Formula & Space group & System & experimental value & Theory & Remark & E_f [eV per atom] \\
\hline
trigonal SnMo2CGe2 & P3m1 & - & - & rev-vdW-DF2 & doubtful: it includes the strain energy of another functional's geometry & 0.56 \\
SnO2 & P42/nmc & - & SnO2 (tetragonal, P42/mnm): formation enthalpy -580.7 kJ/mol (298 K) & PBEsol & - & -1.63 \\
orthorhombic SrScFe2O5 & Pmma & - & - & PBE+U & - & -2.49 \\
L12 Pt3Mn & Pm-3m & spin-polarized, FM & - & PBE & - & -0.33 \\
CoVN2Cl2 & P-6m2 & - & - & rev-vdW-DF2 & - & -0.35 \\
tetragonal LaCuTi2O6 & P4/mmm & - & - & PBE & - & -2.63 \\
orthorhombic GdZr2F11 & Ibam & - & - & PBE+U & - & -4.21 \\
Pt5Ni3 & Cmm2 & - & - & MACE-MPA-0 (machine-learned potential) & - & -0.05 \\
monoclinic Mo4S6SeTe & Pm & - & - & PBE+D3(BJ) & - & -0.85 \\
tetragonal ordered Sn0.5Ge0.5O & I4mm & - & - & SCAN & doubtful: it includes the strain energy of another functional's geometry & -1.24 \\
SiSn & R-3m & - & - & SCAN & doubtful: it includes the strain energy of another functional's geometry & 0.26 \\
Hf2GeO6 & Immm & - & - & PBEsol & - & -2.64 \\
hexagonal WMoS2Te2 & P-6m2 & - & - & PBE & doubtful: it includes the strain energy of another functional's geometry & -0.42 \\
orthorhombic ZrSi2O6 & C222 & - & - & r2SCAN & - & -3.13 \\
monoclinic ZrPtS4 & P2/m & - & - & LDA & doubtful: it includes the strain energy of another functional's geometry & -1.00 \\
orthorhombic PbIn2O4 & Ama2 & - & - & PBE & doubtful: it includes the strain energy of another functional's geometry & -1.24 \\
rhombohedral InSbS3 & R3m & - & - & revPBE+D3(BJ) & doubtful: it includes the strain energy of another functional's geometry & -0.57 \\
orthorhombic TmCoGa3 & Cmcm & - & - & PBE & - & -0.47 \\
hexagonal Tl5AgSe3 & P-62m & - & - & PBE & - & -0.22 \\
hexagonal Y2AlAs3 & P-6m2 & - & - & PET-MAD-S 1.6 (machine-learned potential) & - & -1.08 \\
rhombohedral ordered Al0.5In1.5O3 & R-3 & - & - & LDA & - & -2.26 \\
monoclinic AlSc2N3 & C2/m & C2/m-ordered, unlike-pair fraction 50% & - & LDA & - & -2.23 \\
Cr3SiP & P-421m & - & - & MACE-MPA-0 (machine-learned potential) & - & 0.10 \\
tetragonal Co3Ni4Cu & P4mm & - & - & PBE & - & 0.03 \\